{"compound": "zirconium titanate", "space_group": "C2/m", "system": "(110) slab, d_slab = 3.7 Å", "method": "PET-OMAD-S (machine-learned potential)", "surface energy per unit area [J/m2]": 0.69}
{"compound": "TiGeSi", "space_group": "Fdd2", "system": "(100) slab, d_slab = 6.1 Å", "method": "r²SCAN", "surface energy per unit area [J/m2]": 1.88}
{"compound": "PtNiGeSi", "space_group": "P2₁", "system": "(100) slab, d_slab = 9.7 Å", "method": "PET-OMat-S (machine-learned potential)", "surface energy per unit area [J/m2]": 0.69}
{"compound": "Ga2AlP2Sb", "space_group": "P3m1", "system": "(11-20) surface, 6.1 Å film", "method": "GGA-PBEsol", "remark": "doubtful: it includes the strain energy of another functional's geometry", "surface energy per unit area [J/m2]": 0.72}
{"compound": "ε-indium(III) sulfide", "system": "(0001) slab, d_slab = 5.9 Å", "method": "RPBE", "remark": "doubtful: it includes the strain energy of another functional's geometry", "surface energy per unit area [J/m2]": 0.11}
{"compound": "Si2CGe", "space_group": "R3m", "system": "(11-20) surface, 3.6 Å film", "method": "PET-OMat-S (machine-learned potential)", "surface energy per unit area [J/m2]": 0.81}
{"compound": "Al₂NP", "space_group": "R3m", "system": "(11-20) slab, d_slab = 8.6 Å", "method": "PBE+D3", "remark": "doubtful: it includes the strain energy of another functional's geometry", "surface energy per unit area [J/m2]": 0.65}
{"compound": "AlN", "space_group": "Fm-3m", "system": "(001) surface, 10.1 Å film", "method": "revPBE", "remark": "doubtful: it includes the strain energy of another functional's geometry", "surface energy per unit area [J/m2]": 1.08}
{"compound": "AlScGaN₃", "space_group": "I4mm", "system": "(110) slab, d_slab = 4.3 Å", "method": "GGA-PBEsol", "surface energy per unit area [J/m2]": 1.10}
{"compound": "Ta", "space_group": "Im-3m", "system": "(110) surface, 13.9 Å film", "method": "RPBE", "remark": "doubtful: it includes the strain energy of another functional's geometry", "surface energy per unit area [J/m2]": 2.28, "experimental value": "Ta (Im-3m): mean surface energy 2.5 J/m² (solid at melting point)"}
{"compound": "rock-salt zinc oxide", "space_group": "Fm-3m", "system": "(001) slab, d_slab = 10.7 Å", "method": "GGA-PBEsol", "surface energy per unit area [J/m2]": 0.76}
{"compound": "ZrTiN₂", "space_group": "P4/mmm", "system": "(110) slab, d_slab = 8.9 Å", "method": "GGA-PBEsol", "remark": "doubtful: it includes the strain energy of another functional's geometry", "surface energy per unit area [J/m2]": 1.61}
{"compound": "TaNbAsP", "space_group": "Imm2", "system": "(010) surface, 6.8 Å film", "method": "DFT-LDA", "remark": "doubtful: it includes the strain energy of another functional's geometry", "surface energy per unit area [J/m2]": 2.81}
{"compound": "CaGe", "space_group": "Cmcm", "system": "(001) slab, d_slab = 3.9 Å", "method": "SevenNet-0 (machine-learned potential)", "surface energy per unit area [J/m2]": 0.69}
{"compound": "yttrium dodecaboride", "space_group": "Fm-3m", "system": "(001) slab, d_slab = 11.2 Å", "method": "r²SCAN", "remark": "doubtful: it includes the strain energy of another functional's geometry", "surface energy per unit area [J/m2]": 3.86}
{"compound": "Ba₃Sr", "space_group": "Fm-3m", "system": "(110) slab, d_slab = 3.4 Å", "method": "GGA-PBEsol", "surface energy per unit area [J/m2]": 0.42}
{"compound": "Mg₂Zn", "space_group": "C2/c", "system": "(001) slab, d_slab = 12.4 Å", "method": "MACE-MPA-0 (machine-learned potential)", "surface energy per unit area [J/m2]": 0.55}
{"compound": "MnS", "space_group": "Fm-3m", "system": "(001) surface, 14.9 Å film", "method": "SevenNet-0 (machine-learned potential)", "remark": "not the ground state", "surface energy per unit area [J/m2]": 0.35}
{"compound": "Au3Bi", "space_group": "Pmmn", "system": "(100) surface, 9.1 Å film", "method": "GGA-PBE", "remark": "doubtful: it includes the strain energy of another functional's geometry", "surface energy per unit area [J/m2]": 0.59}
{"compound": "rock-salt scandium antimonide", "system": "(001) slab, d_slab = 17.7 Å", "method": "PET-OMat-S (machine-learned potential)", "surface energy per unit area [J/m2]": 0.51}
{"compound": "Pt₃Ge", "space_group": "C2/m", "system": "(010) slab, d_slab = 11.7 Å", "method": "PET-MAD-S 1.6 (machine-learned potential)", "surface energy per unit area [J/m2]": 1.82}
{"compound": "distrontium cuprate", "space_group": "Immm", "system": "(010) slab, d_slab = 8.0 Å", "method": "MACE-MPA-0 (machine-learned potential)", "surface energy per unit area [J/m2]": 0.92}
{"compound": "CaMn₅S₆", "space_group": "C2/m", "system": "(100) slab, d_slab = 11.1 Å", "method": "SevenNet-l3i5 (machine-learned potential)", "remark": "not the ground state", "surface energy per unit area [J/m2]": 0.49}
{"compound": "hafnium silicate", "space_group": "I4₁/amd", "system": "(110) slab, d_slab = 4.7 Å", "method": "SevenNet-0 (machine-learned potential)", "surface energy per unit area [J/m2]": 1.22}